Computed values

| Formula | Case | Theory | Remark | Adsorption energy (negative if bound) [eV] |
|---|---|---|---|---|
| HI adsorbed on the α-cristobalite SiO₂ (101) surface with 2.4 OSiMe3 nm⁻² and 2.4 OH nm⁻² | coverage 0.61 per nm², intact | RPBE-D3//r2SCAN+rVV10 | not checked against measurements; one of several forms of this termination | -0.28 |
| CoCp(CO)2 adsorbed on fluorinated α-Al2O3(0001), with 15.3 bridging F per nm² | coverage 0.73 per nm², intact | ωB97M-V//r2SCAN+rVV10 | not checked against measurements | -0.51 |